A C atom (in C5H5Ru; bonded to H, 2 C and Ru; one of 5 alike) of reacted RuCp2 (split into C5H5Ru (on Rh) and C5H5 (on Rh)) on bare Rh(111) (coverage 1.01 per nm²) was studied in r2SCAN+rVV10 (remark: other products may be lower), where its interatomic distance between bonded C and H atoms equals 1.08 angstrom, its C-C bond distance equals 1.43 angstrom, its interatomic distance between bonded C and Ru atoms equals 2.24 angstrom and its vertical distance above the highest heavy atom of the adsorbate-free surface equals 3.8 angstrom.
A C atom (in C2H6Al; bonded to 3 H and Al) of the adsorbed product of the step AlHMe2 → AlMe2* + H* on bare Ir(111) (coverage 0.98 per nm²) was studied in r2SCAN+rVV10 (remark: the product may have lower forms), where its interatomic distance between bonded C and H atoms equals 1.09 angstrom, its interatomic distance between bonded C and Al atoms equals 1.94 angstrom and its vertical distance above the highest heavy atom of the adsorbate-free surface equals 3.8 angstrom.